We ran PET-OMat-S (machine-learned potential) on KNaSn$_{2}$Br$_{6}$ [No. 146] and found that its E$_{form}$ is -1.28 eV per atom.
When InBiS [No. 11] is calculated with DFT-PBEsol, the E$_{form}$ is -0.29 eV per atom.
We ran MACE-MPA-0 (machine-learned potential) on YZr$_{2}$Cu [No. 99] and found that its E$_{form}$ is -0.07 eV per atom.
When InGaAlAs$_{3}$ [No. 9] is calculated with MACE-MPA-0 (machine-learned potential), the E$_{form}$ is -0.35 eV per atom.
We ran DFT (LDA) on BaLa$_{2}$Mn [No. 160] (remark: doubtful: it relaxed to a cell whose proportions differ from the given one's by over 8%) and found that its E$_{form}$ is 0.33 eV per atom.
When Cd2HgSeTe2 [C2] is calculated with optPBE-vdW, the E$_{form}$ is -0.30 eV per atom.
When PtGe$_{2}$ [No. 58] is calculated with DFT (LDA), the E$_{form}$ is -0.39 eV per atom.
We ran PET-MAD-S 1.6 (machine-learned potential) on Al2Ga2SnAs2Se [C2] and found that its E$_{form}$ is -0.37 eV per atom.
We ran MS1 on CaMg5Bi4 [P-3m1] and found that its E$_{form}$ is -0.39 eV per atom.
When KCuSe [No. 63] is calculated with DFT-r2SCAN, the E$_{form}$ is -0.76 eV per atom.
We ran optB88-vdW on Ra$_{4}$TeSeF$_{4}$ [No. 65] (remark: doubtful: it includes the strain energy of another functional's geometry) and found that its E$_{form}$ is -3.17 eV per atom.
We ran DFT-HSE06 on MgZn$_{3}$Te$_{4}$ [No. 156] and found that its E$_{form}$ is -0.71 eV per atom.
When TaMoRhPt [No. 47] is calculated with DFT-PBEsol, the E$_{form}$ is -0.49 eV per atom.
When Y2Pt2Zn [Immm] is calculated with DFT-r2SCAN, the E$_{form}$ is -1.13 eV per atom.
We ran DFT-PBEsol on CdAlPSe [R3m] and found that its E$_{form}$ is -0.52 eV per atom.
We ran DFT-HSE06 on Ta$_{4}$Mo$_{3}$ [No. 139] and found that its E$_{form}$ is -0.19 eV per atom.
We ran rev-vdW-DF2 on Al$_{2}$C [No. 194] and found that its E$_{form}$ is -0.06 eV per atom.
We ran DFT-r2SCAN on Ba$_{3}$InO$_{4}$F [No. 140] and found that its E$_{form}$ is -2.78 eV per atom.
We ran DFT-HSE06 on TiRhCu$_{2}$ [No. 139] and found that its E$_{form}$ is -0.45 eV per atom.
We ran DFT-r2SCAN on Mg6Al2N [Fm-3m] and found that its E$_{form}$ is -0.19 eV per atom.
We ran DFT-r2SCAN on GaAl6P2As5 [R3m] and found that its E$_{form}$ is -0.63 eV per atom.
We ran r²SCAN+rVV10+SOC on NbV$_{2}$C$_{2}$ [No. 166] and found that its E$_{form}$ is -0.62 eV per atom.
When CoAg$_{3}$C$_{6}$P$_{6}$ [No. 162] is calculated with DFT-PBEsol, the E$_{form}$ is 1.20 eV per atom.
When Ru3PtAl4 [Pmmm] is calculated with MACE-MPA-0 (machine-learned potential), the E$_{form}$ is -0.82 eV per atom.
When MgHg$_{4}$SeTe$_{4}$ [No. 160] is calculated with DFT-r2SCAN, the E$_{form}$ is -0.39 eV per atom.
We ran PET-OMAD-S (machine-learned potential) on MgZn$_{7}$SSe$_{7}$ [No. 156] and found that its E$_{form}$ is -0.75 eV per atom.
We ran DFT-PBEsol on Rb2CaMgF6 [Fm-3m] and found that its E$_{form}$ is -3.38 eV per atom.
We ran PET-MAD-S 1.6 (machine-learned potential) on SrRh$_{4}$P$_{3}$ [No. 123] and found that its E$_{form}$ is -0.99 eV per atom.
We ran DFT-PBEsol on RbKCd$_{2}$As$_{2}$ [No. 99] and found that its E$_{form}$ is -0.40 eV per atom.
We ran r²SCAN+D3(BJ) on In4TeSe2S [Pm] and found that its E$_{form}$ is -0.62 eV per atom.
We ran PET-OMAD-S (machine-learned potential) on ZrNb$_{2}$AlC$_{2}$ [No. 194] and found that its E$_{form}$ is -0.71 eV per atom.
When In$_{7}$Sb$_{2}$ [No. 162] is calculated with DFT-PBEsol, the E$_{form}$ is 0.04 eV per atom.